Calculated properties

With DFT (PBEsol), we obtain for AlFeNi2C [P4/mmm] a compression modulus of 217 GPa.
With PET-MAD-S 1.6 (machine-learned potential), we obtain for Sc5RuAu4 [P4/mmm] a compression modulus of 109 GPa.
With MACE-MPA-0 (machine-learned potential), we obtain for ScMo2Al3In [Fmm2] a compression modulus of 123 GPa.
With PET-OMat-S (machine-learned potential), we obtain for CoGe2 [Fm-3m] a compression modulus of 130 GPa.
Calculations on MgTa2Se2S2 [Pnnm] with DFT (PBEsol) yield a compression modulus of 85 GPa.
With MACE-MPA-0 (machine-learned potential), we obtain for ScGa2AlN4 [Ama2] a compression modulus of 158 GPa.
With PET-OMat-S (machine-learned potential), we obtain for Hf3Ti4C2N5 [R3m] a compression modulus of 248 GPa.
With rVV10, we obtain for ZrICl [C2/m] a compression modulus of 33 GPa.
Calculations on ZrAl2Si [I4/mmm] with PET-OMat-S (machine-learned potential) yield a compression modulus of 113 GPa.
With DFT (PBEsol), we obtain for RuPtNi2Al2 [P4mm] a compression modulus of 211 GPa.
Calculations on ZnHf2O5 [Cmcm] with MACE-MPA-0 (machine-learned potential) yield a compression modulus of 132 GPa.
With DFT (PBEsol), we obtain for Y3AuZn2 [P-3m1] a compression modulus of 76 GPa.
Calculations on WNi5PtCu5 [Cm] with EAM (force field) (remark: doubtful: it relaxed to a cell whose proportions differ from the given one's by over 8%) yield a compression modulus of 164 GPa.
Calculations on RuIrCuAl [P4mm] with MACE-MPA-0 (machine-learned potential) yield a compression modulus of 207 GPa.
Calculations on Ta6InSn [Pm-3] with SevenNet-0 (machine-learned potential) (remark: doubtful: the cell is unstable against strain in DFT) yield a compression modulus of 190 GPa.
With SevenNet-0 (machine-learned potential), we obtain for CoNi5In2 [I4/mmm] a compression modulus of 157 GPa.
Calculations on Cu4PdO8 [F-43m] with DFT (r2SCAN) yield a compression modulus of 128 GPa.
With DFT (PBEsol), we obtain for KInS [Cmcm] a compression modulus of 24 GPa.
With AM05, we obtain for LiSrBi [P4/nmm] a compression modulus of 30 GPa.
With DFT (r2SCAN), we obtain for RbK2OCl [P4/mbm] a compression modulus of 21 GPa.
Calculations on Co3PtNi2Cu2Al8 [I4mm] with MACE-MPA-0 (machine-learned potential) yield a compression modulus of 168 GPa.
Calculations on ScAuIn [P-62m] with PET-OMat-S (machine-learned potential) yield a compression modulus of 90 GPa.
With DFT (PBEsol), we obtain for Fe6NiPtN2 [Fm-3m] (remark: doubtful: two programs disagree under PBEsol) a compression modulus of 226 GPa.
Calculations on Ba3NbFe2O9 [P-3m1] with DFT (r2SCAN) (remark: doubtful) yield a compression modulus of 161 GPa.
With DFT (PBEsol), we obtain for LaNi2GeN [Cmcm] a compression modulus of 154 GPa.
With MACE-MPA-0 (machine-learned potential), we obtain for Ba2Ta2O7 [C2/m] a compression modulus of 55 GPa.
With rev-vdW-DF2, we obtain for Al4S4TeSe [Cm] a compression modulus of 32 GPa.
Calculations on Hf2ScPt2Ag3 [Amm2] with MACE-MPA-0 (machine-learned potential) yield a compression modulus of 100 GPa.
With DFT (r2SCAN), we obtain for CuCdBi [F-43m] a compression modulus of 68 GPa.
Calculations on Ca3PbCu4As4F4 [I4mm] with PET-MAD-S 1.6 (machine-learned potential) yield a compression modulus of 60 GPa.
With DFT (PBEsol), we obtain for HfTi3P2 [I4mm] a compression modulus of 167 GPa.
Calculations on YGe2TaO8 [I-4m2] with SevenNet-l3i5 (machine-learned potential) yield a compression modulus of 185 GPa.